r2SCAN+rVV10//rev-vdW-DF2 gives Rh(CH2CHCH2)3 adsorbed on Rh(111) precovered with 3.8 NH per nm² (1.57 nm² cell) (remark: the same calculation in rev-vdW-DF2 missed its lab check on clean surfaces; it may split as it lands; the slab's lower magnetic state isn't used; it binds differently on the clean surface) a change in adsorbate binding energy from the clean surface (positive = weakened, negative = strengthened) of 0.31 eV.
r2SCAN predicts that lithium metatantalate in R3c, No. 161 (LiNbO3 structure, sheared on the (0001) plane in the [-1100] direction, all other stresses zero) has a shear-induced dilatation at 1.4% shear strain of 0.0 %, a shear-induced dilatation at 3.5% shear strain of 0.1 %, a shear-induced dilatation at 7% shear strain of 0.4 %, a shear-induced dilatation at 10.5% shear strain of 1.0 % and a shear-induced dilatation at 14% shear strain of 1.9 %.
rev-vdW-DF2 predicts that Al(CH3CH(CH2)CH3)Cl bound to the mixed Al–Ni termination of NiAl(110) has a shortest adsorbate-to-substrate Al–Ni bond distance of 2.46 Å, a shortest adsorbate-surface Al-Al bond length of 2.85 Å, a shortest adsorbate-to-substrate Cl–Al bond distance of 2.55 Å, an aluminum–carbon bond length in the adsorbate of 1.98 Å, a maximum C–C bond distance in the adsorbate of 1.54 Å and an aluminum–chlorine bond length in the adsorbate of 2.27 Å.
LDA predicts that bilayer WS2 (0° twist, sliding from AbA BcB to AbA CaC) (under a normal load of 4 GPa, stacking sequence read from the bottom, uppercase = anion) (remark: the same calculation in r2SCAN+rVV10 missed its lab check) has a shear domain wall thickness in the FK model of 2.49 nm.
HSE06 on r2SCAN geometries predicts that an O atom (bonded to 2 In, 1 Ga and 1 Zn; to 2 In and 2 Ga without the defect; 2.44 Å from the defect) at an O vacancy holding two H (charge 0; as two H on metals; the missing O was bonded to 1 In and 2 Ga; nearest metals Ga at 2.0 Å, Ga at 2.0 Å, In at 2.4 Å, Zn at 2.9 Å and Zn at 3.0 Å) in InGaZnO4 (amorphous) (remark: such values missed their lab check; a learned potential made the glass) has a ¹⁷O quadrupole coupling constant (C_Q) of 4.43 MHz.
RPBE//rev-vdW-DF2 gives the reaction Al(C2H5)(Cp)* → Al(C2H5)* + (Cp)* on Al-terminated Al3Ta(110) (remark: the saddle has no imaginary mode on a rigid slab) a barrier height from the adsorbed reactant to the transition state of 0.15 eV.
transition-state theory on PBE0-D3(BJ) predicts that the gas-phase reaction TiBr4 + H2S → TiBr3(SH) + HBr (remark: not checked against measurements; the barrier from the reactants' complex may be much higher) has a log10 of the effective first-order rate constant in s⁻¹ for 100 Pa of coreactant at 200 °C of -4.8, a log10 of the effective first-order rate constant in s⁻¹ for 100 Pa of coreactant at 300 °C of -3.4 and a log10 of the effective first-order rate constant in s⁻¹ for 100 Pa of coreactant at 400 °C of -2.3.
r2SCAN+rVV10 predicts that Be-doped polar orthorhombic HfO2 (Pca2₁) with Be on 9.38% of cation sites and charge-compensating vacancies on 4.69% of O sites (stress-free, Hf29Be3O61 SQS supercell, one configuration) (remark: not checked against measurements; the polar phase is strongly distorted; a more distorted form of the stress-free polar phase is lower) has an a-axis lattice constant of 5.198 Å, a b lattice parameter of 5.035 Å and a cell length c of 5.019 Å.
r2SCAN predicts that LaCoAl4 in Pmma, No. 51 (relaxed using the r2SCAN functional, b the shortest axis and a the longest) has a specific Sharvin conductance, (001) plane of 0.123 ×10¹⁵ S/m², a specific Sharvin conductance, (100) plane of 0.119 ×10¹⁵ S/m², a specific Sharvin conductance, (010) plane of 0.100 ×10¹⁵ S/m², a specific Sharvin conductance, (110) plane of 0.110 ×10¹⁵ S/m², a specific Sharvin conductance, (101) plane of 0.128 ×10¹⁵ S/m² and a specific Sharvin conductance, (011) plane of 0.111 ×10¹⁵ S/m².
PBE0-D3(BJ) gives the gas-phase reaction Ni(CO)4 → Ni(CO)3 + CO (remark: this method missed its lab check) a reaction enthalpy for bond cleavage at 298 K of 111.9 kJ/mol and a ΔrS(298 K, 1 bar) of 160 J/(mol K).
r2SCAN predicts that an O atom (of a hydroxyl; neighbours Zn at 2.10 Å (which has 4 O), In at 2.25 Å (6 O), In at 2.32 Å (6 O); H at 0.973 Å; 0.97 Å from the defect) at interstitial H (charge +1; as a hydroxyl; nearest metals Zn at 2.3 Å, Zn at 2.5 Å, In at 2.5 Å, In at 2.7 Å and In at 2.9 Å) in amorphous 5:1:6 indium-gallium-zinc oxide (remark: not checked against measurements; a learned potential made the glass; without the cell's charged background, about 0.2 eV higher per unit of positive charge; with the core hole its sign may differ) has an initial-state ΔBE(O 1s) vs. the O mean in the defect-free film of 0.90 eV and an initial-state contribution to the O 1s binding energy shift, referenced to the same atom with no defect present of 1.45 eV.
rev-vdW-DF2 predicts that an adlayer of atomic C on W(110) (1.14 nm² cell) has a Φ(θ = 0.9 nm⁻²) of 5.04 eV, a q_Bader per adsorbate (average, 0.9 nm⁻²) of -1.44 e, a Φ(θ = 3.5 nm⁻²) of 5.04 eV and a q_Bader per adsorbate (average, 3.5 nm⁻²) of -1.35 e.